Calculations on La2PdCu (#123) with DFT-r2SCAN yield a ΔH_f of -0.45 eV atom⁻¹.